rev-vdW-DF2 run on CH2CCH2* on Ir(111) finished: ΔE_ZPE upon adsorption = 0.09 eV, q_Bader(ads) = -0.21 e, adsorption-induced work function shift Δφ for a surface area of 1.03 nm² per adsorbate = -0.61 eV, harmonic ν_max of the adsorbate = 3036 cm⁻¹
rev-vdW-DF2 run on SiCl2F2/TiSi2(021) adsorption system (C49 phase, Si outermost layer, axes ordered a < c < b) finished: ΔE_ZPE upon adsorption = 0.02 eV, q_Bader(ads) = -0.05 e, adsorption-induced work function shift Δφ for a surface area of 1.36 nm² per adsorbate = 0.04 eV, harmonic ν_max of the adsorbate = 939 cm⁻¹
rev-vdW-DF2 run on Mo(321) slab with adsorbed atomic Cl finished: ΔE_ZPE upon adsorption = 0.03 eV, q_Bader(ads) = -0.59 e, adsorption-induced work function shift Δφ for a surface area of 1.11 nm² per adsorbate = 0.17 eV, harmonic ν_max of the adsorbate = 269 cm⁻¹
rev-vdW-DF2 run on AlH2F/Al3Ta(110) (Al-terminated) finished: ΔE_ZPE upon adsorption = 0.05 eV, q_Bader(ads) = -0.81 e, adsorption-induced work function shift Δφ for a surface area of 1.4 nm² per adsorbate = 0.31 eV, harmonic ν_max of the adsorbate = 1836 cm⁻¹
rev-vdW-DF2 run on BCl3* on Ru(0001) finished: ΔE_ZPE upon adsorption = -0.02 eV, q_Bader(ads) = -0.52 e, adsorption-induced work function shift Δφ for a surface area of 1.02 nm² per adsorbate = -0.33 eV, harmonic ν_max of the adsorbate = 529 cm⁻¹
rev-vdW-DF2 run on Ti(C6H6)2/Al3Ti(110) (Al-terminated) finished: ΔE_ZPE upon adsorption = 0.04 eV, q_Bader(ads) = 0.10 e, adsorption-induced work function shift Δφ for a surface area of 1.87 nm² per adsorbate = -0.69 eV, harmonic ν_max of the adsorbate = 3127 cm⁻¹
rev-vdW-DF2 run on MoOI4(ads) on hex. MoSi2(10-11) (Si-term.) finished: ΔE_ZPE upon adsorption = 0.02 eV, q_Bader(ads) = -1.85 e, adsorption-induced work function shift Δφ for a surface area of 1.07 nm² per adsorbate = 0.23 eV, harmonic ν_max of the adsorbate = 534 cm⁻¹
rev-vdW-DF2 run on Al(acetylacetonate)Cl2/RhAl(110) (Al/Rh-terminated), acac: acetylacetonate finished: ΔE_ZPE upon adsorption = -0.02 eV, q_Bader(ads) = -1.23 e, adsorption-induced work function shift Δφ for a surface area of 1.77 nm² per adsorbate = -0.16 eV, harmonic ν_max of the adsorbate = 3034 cm⁻¹
rev-vdW-DF2 run on Al(CH3CH(CH2)CH3)2(EtCp) adsorbed on Al/Ir-terminated IrAl(110) finished: ΔE_ZPE upon adsorption = -0.06 eV, q_Bader(ads) = 0.05 e, adsorption-induced work function shift Δφ for a surface area of 1.79 nm² per adsorbate = -0.89 eV, harmonic ν_max of the adsorbate = 3069 cm⁻¹
rev-vdW-DF2 run on C2H4 adsorbed on Si-terminated ZrSi2(021) (axes c < a < b) finished: ΔE_ZPE upon adsorption = 0.03 eV, q_Bader(ads) = -1.20 e, adsorption-induced work function shift Δφ for a surface area of 0.92 nm² per adsorbate = -0.66 eV, harmonic ν_max of the adsorbate = 2966 cm⁻¹
rev-vdW-DF2 run on surface ring cyclo[CH(SiI3)CHCHCHCH] on Si-terminated IrSi(011) (in the setting with b < a < c) finished: ΔE_ZPE upon adsorption = 0.03 eV, q_Bader(ads) = -1.16 e, adsorption-induced work function shift Δφ for a surface area of 1.57 nm² per adsorbate = -0.01 eV, harmonic ν_max of the adsorbate = 3105 cm⁻¹
rev-vdW-DF2 run on CH3OH adsorbed on Rh(211) finished: ΔE_ZPE upon adsorption = 0.04 eV, q_Bader(ads) = 0.04 e, adsorption-induced work function shift Δφ for a surface area of 1.07 nm² per adsorbate = -0.48 eV, harmonic ν_max of the adsorbate = 3364 cm⁻¹
rev-vdW-DF2 run on ZnCl2* on Cu(111) (remark: some starts fell apart, so it may be short-lived) finished: ΔE_ZPE upon adsorption = 0 eV, q_Bader(ads) = -0.41 e, adsorption-induced work function shift Δφ for a surface area of 0.9 nm² per adsorbate = 0.31 eV, harmonic ν_max of the adsorbate = 265 cm⁻¹
rev-vdW-DF2 run on C2H4* on Co(0001) finished: ΔE_ZPE upon adsorption = 0.01 eV, q_Bader(ads) = -0.32 e, adsorption-induced work function shift Δφ for a surface area of 0.85 nm² per adsorbate = -0.59 eV, harmonic ν_max of the adsorbate = 3080 cm⁻¹
rev-vdW-DF2 run on adsorbed CH3NCH2 on the Si-terminated (011) facet of PtSi (axes chosen so that b < a < c) finished: ΔE_ZPE upon adsorption = 0.06 eV, q_Bader(ads) = -1.23 e, adsorption-induced work function shift Δφ for a surface area of 1.58 nm² per adsorbate = -0.46 eV, harmonic ν_max of the adsorbate = 2998 cm⁻¹